interstitial O in amorphous InGaZnO4 (cooled at 270 K/ps), at a site where it rests at charge 0 as a peroxide ion, with O bonded to Ga at 2.05 Å, and O bonded to Zn at 1.98 Å, In at 2.28 Å, In at 2.29 Å, Fermi level at the conduction band minimum, against ½O2 by HISS (remark: a learned potential made the glass; not checked against measurements, and a related check on crystals missed; one site in one model; includes a lasting rearrangement of the glass) => E^f (q = -2) -1.95 eV